Calculated properties

According to B2GP-PLYP-D3(BJ)//ωB97X-D3(BJ), F atom loss from gaseous GeH$_{3}$F to form GeH$_{3}$ (remark: not checked against measurements) has a 0 K bond dissociation energy of 5.36 eV.
According to B2GP-PLYP-D3(BJ)//ωB97X-D3(BJ), the gas-phase dissociation AlH(NEtMe2) → AlH + NEtMe2 (remark: not checked against measurements) has a 0 K bond dissociation energy of 0.74 eV.
According to CCSD(T)//ωB97X-D3(BJ), the removal of H$_{2}$O from gaseous GaCl(OH$_{2}$) to leave GaCl (remark: not checked against measurements) has a 0 K bond dissociation energy of 0.26 eV.
According to CCSD(T)//ωB97X-D3(BJ), the gas-phase dissociation AlMe2(iBu) → AlMe2 + iBu (remark: not checked against measurements) has a 0 K bond dissociation energy of 3.39 eV.
According to r2SCAN-D4//ωB97X-D3(BJ), the gas-phase dissociation Htriaz → CH3CHNNNHCH(CH3)2 + CH3 (parent molecule: 1,3-diisopropyltriazene) (remark: not checked against measurements) has a 0 K bond dissociation energy of 2.59 eV.
At the ωB97M-V//ωB97X-D3(BJ) level, the removal of PH$_{3}$ from gaseous SbCl$_{3}$(PH$_{3}$) to leave SbCl$_{3}$ (remark: not checked against measurements) shows a 0 K bond dissociation energy of 0.15 eV.
According to B2GP-PLYP-D3(BJ)//ωB97X-D3(BJ), the gas-phase dissociation AlCl2(SMe) → AlCl(SMe) + Cl (remark: not checked against measurements) has a 0 K bond dissociation energy of 4.94 eV.
According to r2SCAN-D4//ωB97X-D3(BJ), the gas-phase dissociation B(OiPr)3 → B(OiPr)2 + OiPr (remark: not checked against measurements) has a 0 K bond dissociation energy of 5.49 eV.
According to CCSD(T)//ωB97X-D3(BJ), the gas-phase dissociation SiMeEt → SiMe + C2H5 (remark: not checked against measurements) has a 0 K bond dissociation energy of 2.99 eV.
According to PBE0-D3(BJ)//ωB97X-D3(BJ), the removal of NH$_{2}$ from gaseous GeF(NH$_{2}$)$_{3}$ to leave GeF(NH$_{2}$)$_{2}$ (remark: not checked against measurements) has a 0 K bond dissociation energy of 3.66 eV.
At the ωB97M-V//ωB97X-D3(BJ) level, the gas-phase dissociation Mo(NCMe)2 → Mo(NCMe) + MeCN (NCMe: acetonitrile) (remark: not checked against measurements) shows a 0 K bond dissociation energy of 0.47 eV.
At the r2SCAN-D4//ωB97X-D3(BJ) level, the gas-phase dissociation GeMe3(dmae) → GeMe3 + dmae (dmae: 2-dimethylaminoethoxo) (remark: not checked against measurements) shows a 0 K bond dissociation energy of 3.55 eV.
According to B2GP-PLYP-D3(BJ)//ωB97X-D3(BJ), the gas-phase dissociation MoCl4(NMe2) → MoCl3(NMe2) + Cl (remark: not checked against measurements; spin-contaminated) has a 0 K bond dissociation energy of 2.29 eV.
According to PBE0-D3(BJ)//ωB97X-D3(BJ), the gas-phase dissociation TiMe2 → TiMe + CH3 (remark: not checked against measurements) has a 0 K bond dissociation energy of 2.60 eV.
At the ωB97M-V//ωB97X-D3(BJ) level, the removal of CO from gaseous FeI$_{2}$(CO)$_{3}$ to leave FeI$_{2}$(CO)$_{2}$ (remark: not checked against measurements; a ground state's spin is unsure) shows a 0 K bond dissociation energy of 0.18 eV.
According to ωB97M-V//ωB97X-D3(BJ), the gas-phase dissociation SnMe(NMe2)3 → SnMe(NMe2)2 + NMe2 (remark: not checked against measurements) has a 0 K bond dissociation energy of 2.55 eV.